Computed values

Task: estimate the r2SCAN meta-GGA result for Ca2Al3Si3O13 (P21/m, No. 11).
Answer: m_e* (DOS) 2.2 m0, N_C (300 K) 7.9e+19 cm⁻³, CB1–CB2 separation within the CBM spin channel 0.20 eV, hole eff. mass 2.8 m0, effective hole mass for density of states calculations 2.5 m0 and valence band effective density of states N_v at room temperature 9.9e+19 cm⁻³

Task: estimate the r2SCAN+U result for CuMgMn4O8 (P1).
Answer: Cu 3d orbital occupancy per atom 9.2, DOS-weighted average of E − E_VBM over occupied Cu 3d states -3.76 eV, Mn 3d orbital occupancy per atom 4.9, DOS-weighted average of E − E_VBM over occupied Mn 3d states -3.82 eV, O 2p orbital occupancy per atom 5.1 and DOS-weighted average of E − E_VBM over occupied O 2p states -3.90 eV

Q: What does r2SCAN meta-GGA give for LaScMgPt2 (I-4m2)?
A: The atomic volume is 21.9 Å^3/atom.

Q: What does r2SCAN meta-GGA give for CuP3O9 (P212121, No. 19)?
A: The calculated direct gap E_g^dir is 1.06 eV.

Task: estimate the r2SCAN+rVV10 result for TaSiSe (P4/nmm, No. 129).
Answer: absorption cross section per unit volume of a small sphere in water from 400 to 700 nm 10 μm²/μm³ and absorption cross section per unit volume of a small sphere in water from 700 to 1350 nm 7.4 μm²/μm³

Q: What does r2SCAN meta-GGA give for Co3CuGa4 (P4/mmm, No. 123)?
A: The plasma frequency is 4.18 eV, the root-mean-square Fermi velocity is 5.14 ×10⁵ m/s, the interconnect figure of merit ρλ is 14.8 ×10⁻¹⁶ Ω m², the plasma frequency along the direction where it is lowest is 2.50 eV, the Drude plasma energy (maximum over directions) is 4.81 eV and the resistivity × MFP along the best axis is 11.2 ×10⁻¹⁶ Ω m².

Task: estimate the r2SCAN meta-GGA result for Cu3CrTe2S2 (Cmm2, No. 35).
Answer: maximum spin moment within an atomic sphere 1.91 μB

Q: What does r2SCAN meta-GGA give for cubic perovskite RbPaO3?
A: The O 2p orbital occupancy per atom is 4.7 and the DOS-weighted average of E − E_VBM over occupied O 2p states is -1.80 eV.

Task: estimate the r2SCAN meta-GGA result for Nb5W2 (I4/mmm).
Answer: real part of the dielectric function at 633 nm -3.8 and imaginary dielectric function ε_2(633 nm) 24

Q: What does r2SCAN meta-GGA give for Hf2NbCu (P4/mmm, No. 123)?
A: The hyperbolic bandwidth is 0.00 eV and the average interband ε₂ between 800 and 2500 nm is 41.

Task: estimate the r2SCAN+rVV10 result for KLiCeSe3 (P21/m, No. 11).
Answer: DOS-weighted average of E − E_VBM over occupied Se 4p states -1.20 eV

Q: What does r2SCAN meta-GGA give for Cu4Zn (C2/m, No. 12)?
A: The unscreened free-electron (Drude) plasma energy is 9.09 eV, the minimum Drude plasma frequency over polarization directions is 8.97 eV, the lowest plasmon energy is 10.45 eV, the localized surface plasmon resonance quality factor −ε_1/ε_2 at 633 nm is 3.7, the solar absorptance at zero transmittance is 17 % and the daylight transmission at 10 nm thickness is 48 %.

Task: estimate the r2SCAN+rVV10 result for C3H6N4O3 (C2/c, No. 15).
Answer: E_hull 5 meV atom⁻¹, E_coh per atom 4.70 eV/atom and D_calc 1.87 g/cm3

Q: What does r2SCAN meta-GGA give for VCoSi (F-43m)?
A: The electron band mass is 0.44 m0.

Task: estimate the r2SCAN meta-GGA result for Zr2Ru (P4/mmm, No. 123).
Answer: reflectivity for light of wavelength 450 nm 52 %, reflectivity for light of wavelength 550 nm 55 %, reflectivity for light of wavelength 633 nm 58 % and reflectivity for light of wavelength 650 nm 59 %

Task: estimate the r2SCAN meta-GGA result for CaNi9Zn2 (P4/mbm).
Answer: Zn quadrupolar coupling constant C_Q (absolute value) 3.43 MHz and highest pure quadrupole resonance frequency of zinc 0.939 MHz